DFT results

Calculations on a single ruthenium adatom on W(110) whose surface layer is a quarter Ge with transition-state theory on PBEsol with r²SCAN+rVV10's prefactor (remark: not checked against measurements; the added element's arrangement is assumed; the prefactor is assumed, and may be tenfold off) yield a site-exchange rate per path with a top-layer atom, 25 °C of 4.7e+08 s⁻¹, a site-exchange rate per path with a top-layer atom, 100 °C of 2.5e+09 s⁻¹, a site-exchange rate per path with a top-layer atom, 250 °C of 1.7e+10 s⁻¹ and a site-exchange rate per path with a top-layer atom, 400 °C of 4.9e+10 s⁻¹.

Calculations on a single cobalt adatom on Cu(100) whose surface layer is a quarter Mn with transition-state theory on PBEsol (remark: not checked against measurements; a lower route may have been missed; the added element's arrangement is assumed; the prefactor is assumed, and may be tenfold off) yield a site-exchange rate per path with a top-layer atom, 25 °C of 0.0095 s⁻¹, a site-exchange rate per path with a top-layer atom, 100 °C of 8.4 s⁻¹, a site-exchange rate per path with a top-layer atom, 250 °C of 19000 s⁻¹ and a site-exchange rate per path with a top-layer atom, 400 °C of 1.4e+06 s⁻¹.

Calculations on an isolated Ru adatom on Ta(110) with 0.25 ML of Ru substituted into the surface layer with transition-state theory on PBEsol with r²SCAN+rVV10's prefactor (remark: not checked against measurements; the added element's arrangement is assumed; the prefactor is assumed, and may be tenfold off) yield a site-exchange rate per path with a top-layer atom, 25 °C of 0.43 s⁻¹, a site-exchange rate per path with a top-layer atom, 100 °C of 150 s⁻¹, a site-exchange rate per path with a top-layer atom, 250 °C of 110000 s⁻¹ and a site-exchange rate per path with a top-layer atom, 400 °C of 4.5e+06 s⁻¹.

Calculations on a single adsorbed Mo atom on Mo(110) surface-alloyed with Co to 25% of the top layer with transition-state theory on r²SCAN+rVV10 with PBEsol's prefactor (remark: not checked against measurements; the added element's arrangement is assumed; the prefactor is assumed, and may be tenfold off) yield a site-exchange rate per path with a top-layer atom, 25 °C of 2.3e-10 s⁻¹, a site-exchange rate per path with a top-layer atom, 100 °C of 6.5e-06 s⁻¹, a site-exchange rate per path with a top-layer atom, 250 °C of 0.75 s⁻¹ and a site-exchange rate per path with a top-layer atom, 400 °C of 480 s⁻¹.